crystal	space group	theory	result
C13H9BrN2	P-1	HSE06	theoretical minimum direct energy gap 2.31 eV; theoretical Eg (with SOC) 2.31 eV
La5Sc4In4	I4/m	r2SCAN	Sc magnetic moment 0.50 μ_B; In magnetic moment -0.05 μ_B
ScRh3Sn2	P-3m1	r2SCAN	unscreened Drude plasma frequency ħω_p 4.51 eV; smallest principal Drude plasma energy ħω_p 3.74 eV; energy of the lowest plasmon mode 13.95 eV; absorptance averaged over the solar spectrum in the opaque limit 49 %; fraction of daylight transmitted by a 10-nm-thick film 30 %; width of the hyperbolic frequency range 0.00 eV
γ-NiB4O7	-	r²SCAN+U	DOS effective mass md* of the conduction band 5.5 m_e; effective DOS Nc (T = 300 K) 3.2e+20 cm^-3; splitting between the lowest CB and the next like-spin CB 0.00 eV; hole effective mass 27 m_e; hole density-of-states effective mass 10 m_e; valence band effective density of states Nv at 300 K 8.3e+20 cm^-3